First-principles data

Compound; Symmetry; Theory; Remark; ΔH_mix relative to GeO2 (P42/mnm) and VO2 (P42/mnm) [meV/atom]
VGeO4; I4_1md; PET-OMat-S (machine-learned potential); doubtful: the cell and its end members may not have kept one structure; 2.585